{"compound": "Cd5PbS3Se3", "space_group": "Cm, #8", "system": "V_Se⁰ center (site 3 of 3), supercell size: 36 atoms, reference: pure elements", "method": "DFT (PBEsol)", "defect formation enthalpy ΔH_f [eV]": 2.27}
{"compound": "Ag4CuIn", "space_group": "Cm, #8", "system": "H_i⁰ center, supercell size: 36 atoms, reference: pure elements", "method": "PET-OMAD-S (machine-learned potential)", "defect formation enthalpy ΔH_f [eV]": 0.30}
{"compound": "Ca6S5", "space_group": "C2/m, #12", "system": "V_S⁰ center (site 2 of 3), S-rich environment, 33 atoms per supercell", "method": "MACE-MPA-0 (machine-learned potential)", "defect formation enthalpy ΔH_f [eV]": 4.72}
{"compound": "Al8NiY2", "space_group": "P4/mmm, #123", "system": "Al_Y⁰ center, supercell size: 33 atoms, reference: pure elements", "method": "DFT (PBEsol)", "defect formation enthalpy ΔH_f [eV]": 2.63}
{"compound": "CaGeIn", "space_group": "P63/mmc, #194", "system": "V_Ca⁰ center (next to 6 Ge), supercell size: 36 atoms, reference: pure elements", "method": "DFT-LDA", "remark": "doubtful: it includes the strain energy of another functional's geometry", "defect formation enthalpy ΔH_f [eV]": 2.79}
{"compound": "Rb2NaAsF6", "space_group": "Fm-3m", "system": "neutral Na-on-Rb antisite, 40-atom cell, from the pure elements", "method": "MACE-MPA-0+D3(BJ) (machine-learned potential)", "defect formation enthalpy ΔH_f [eV]": 0.69}
{"compound": "Au6CaLa5", "space_group": "C2/m, #12", "system": "Ca_i⁰ center, supercell size: 24 atoms, reference: pure elements", "method": "r²SCAN+SOC", "remark": "doubtful: it includes the strain energy of another functional's geometry", "defect formation enthalpy ΔH_f [eV]": 1.76}
{"compound": "NbPd6Zn", "space_group": "P4/mmm, #123", "system": "V_Pd⁰ center (next to 2 Nb, 8 Pd and 2 Zn), supercell size: 32 atoms, reference: pure elements", "method": "PET-OMat-S (machine-learned potential)", "defect formation enthalpy ΔH_f [eV]": 1.83}
{"compound": "Ba3Ti2O6", "space_group": "I4/mmm", "system": "neutral Ba vacancy (9-fold site), 44-atom cell, from the pure elements", "method": "HSE06 hybrid DFT", "remark": "doubtful: it includes the strain energy of another functional's geometry", "defect formation enthalpy ΔH_f [eV]": 1.35}
{"compound": "Al2YZn2", "space_group": "I4/mmm, #139", "system": "Ne_i⁰ center, supercell size: 25 atoms, reference: pure elements", "method": "r2SCAN meta-GGA", "defect formation enthalpy ΔH_f [eV]": 4.18}
{"compound": "C6NbTa3V2", "space_group": "P4mm, #99", "system": "v_C⁰ center (next to 1 Nb and 5 Ta), supercell size: 48 atoms, reference: pure elements", "method": "DFT (PBEsol)", "defect formation enthalpy ΔH_f [eV]": 0.46}
{"compound": "FrRb3Te2", "space_group": "P-4m2, #115", "system": "V_Rb⁰ center (site 1 of 3), supercell size: 24 atoms, reference: pure elements", "method": "DFT (PBEsol)", "defect formation enthalpy ΔH_f [eV]": 2.42}
{"compound": "TaRuCo", "space_group": "P63/mmc", "system": "neutral Ta vacancy, 36-atom cell, from the pure elements", "method": "DFT (PBEsol)", "defect formation enthalpy ΔH_f [eV]": 2.75}
{"compound": "MoNbSe8Ta2", "space_group": "P-6m2, #187", "system": "Mo_Ta⁰ center, supercell size: 36 atoms, reference: pure elements", "method": "r²SCAN+rVV10", "defect formation enthalpy ΔH_f [eV]": 0.56}
{"compound": "AuS2Sc4Se", "space_group": "P2/m, #10", "system": "V_Se⁰ center, supercell size: 32 atoms, reference: pure elements", "method": "r²SCAN+SOC", "defect formation enthalpy ΔH_f [eV]": 4.06}
{"compound": "CaCu7O12", "space_group": "Im-3, #204", "system": "N_i⁰ center, supercell size: 40 atoms, reference: pure elements", "method": "PET-OMAD-S (machine-learned potential)", "defect formation enthalpy ΔH_f [eV]": 1.61}